Computed values

[r2SCAN+SOC] Au₂CuIn (space group #119), Hg(In) defect, 1 out of 9: density of states within about 0.4 eV of the Fermi energy = 0.289 states/eV per atom
[MACE-MPA-0 (machine-learned potential)] β-tin nitride: average volume per atom = 17.1 A^3/atom
[PBEsol+U] TmNi2P2 (space group I4/mmm), (100) surface, 3.8 Å film: density of states within about 0.2 eV of the Fermi energy = 0.302 states/eV per atom, DOS spin polarization near E_F = 0.86 %, maximum atom-resolved spin moment = 1.008 μ_B
[DFT (PBEsol)] BiSb₃Te₆ (space group #11): calculated density = 6.700 g/cc, mean nearest-neighbour distance = 2.950 Å, cell length a = 12.57 Å, unit-cell parameter b = 4.261 Å, c-axis lattice parameter = 13.05 Å, conventional unit cell angle β = 108.2 deg
[hybrid DFT (HSE06)] Ti2Mo3Si3 (space group Ibam), (010) surface, 9.7 Å film (remark: doubtful: it includes the strain energy of another functional's geometry): surface energy per unit area = 2.74 J/m²
[DFT (PBEsol)] Mg₄Ce₂PtCu (space group #6) (remark: doubtful: the average over energy may be far from the value at the Fermi level itself, and can even change the other way): density of states within about 0.4 eV of the Fermi energy = 2.568 states/eV per atom, DOS spin polarization near E_F = 52.99 %
[DFT (r2SCAN)] AgAt (space group F-43m), neutral Ag vacancy, 32-atom cell, At-rich: defect formation enthalpy ΔH_f = -0.31 eV
[DFT (r2SCAN)] Li₄MgZnCd₂As₄ (space group #121): calculated band gap = 1.04 eV
[hybrid DFT (HSE06)] Y₄ZnAl₃ (space group #123), (110)-oriented surface, 12.4 Å slab: calculated band gap = 0.00 eV
[DFT (PBEsol)] wolframite-type magnesium tungstate (space group #13): shortest nearest-neighbor distance = 1.804 Å
[optB86b-vdW] Nb₃Se₄ (space group #176): density of states within about 0.4 eV of the Fermi energy = 0.409 states/eV per atom
[HSEsol] orthorhombic silver indium selenide, (010)-oriented surface, 17.1 Å slab: CBM depth below vacuum = 4.67 eV